Calculated properties

With ωB97M-V//ωB97X-D3(BJ), we obtain for gaseous MoCl(NCMe) (name: (acetonitrile)chloromolybdenum) (remark: the doublet is spin-contaminated, so the true gap may differ much; a ground state's spin is unsure) a relative electronic energy of the doublet (sextet = 0) of 0.51 eV.